First-principles data

| Compound | Symmetry | Case | Method | Remark | Isotropic ¹⁷⁷Hf hyperfine coupling a [MHz] | Axial ¹⁷⁷Hf hyperfine coupling b (A∥ = a + 2b) [MHz] |
|---|---|---|---|---|---|---|
| HfO2 | No. 29 | fluorine–hydrogen complex (F_O–H_i), charge -1, spin 1/2, on the O site with 3 Hf at a mean 2.10 Å, about C1 symmetry, nucleus: Hf with 7 O at 2.03 to 2.26 Å, 5.88 Å from the atom with the most spin | DD-PBE0 on HSE06 geometries | hardly checked against measurements for such a metal; this charge is never the stable one; the electron may be partly the host's own; the orbital term is left out, and may be large; the isotropic part lacks core polarization | 24.0 | 0.45 |